DFT results

Crystal, Symmetry, Case, Theory, Remark, Result
elemental selenium (Se), P3₁21, +1.5% axial strain along [0001] at fixed cross-section, r2SCAN+D3(BJ), doubtful: it relaxed to a cell whose proportions differ from the given one's by over 8%, electron effective mass 0.21 mₑ
TaVO₅, Pmn2₁, -, PBE0+D3(BJ), -, calculated band gap Eg 3.95 eV
Zn2SeTe, P-4m2, -, DFT-PBEsol, -, elastic stiffness constant C33 76.65 GPa; elastic stiffness constant C44 34.42 GPa; isotropic Poisson ratio (VRH) 0.303; aggregate compressional wave velocity VP 4.040 km s⁻¹; shear sound speed (polycrystalline) 2.147 km s⁻¹; elastic Debye temperature θD 243.8 K
Pb₂GeS₃, P3̄m1, ε_biax = -1.2% in the (0001) plane, AM05, -, calculated band gap Eg 0.00 eV